Crystal & Case & Functional & Remark & ⁶⁷Zn quadrupole coupling constant (C_Q) [MHz] & Asymmetry parameter η of the electric field gradient tensor \\
\hline
amorphous phase of InGaZnO$_{4}$ (3 K/ps quench) & Zn atom (bonded to 4 O and 1 H; to 4 O without the defect; 1.74 Å from the defect) at an O vacancy holding one H (charge +1; as H on metal; the missing O was bonded to 1 In, 1 Ga and 2 Zn; nearest metals Zn at 1.7 Å, Zn at 1.8 Å, Ga at 2.1 Å, In at 3.0 Å and Zn at 3.2 Å) & r2SCAN & such values missed their lab check; a learned potential made the glass; includes a lasting rearrangement of the glass & 19.9 & 0.35 \\